compound	space group	functional	atomic volume [Å^3/atom]
Mg4As2S	P3m1	PBEsol	26.8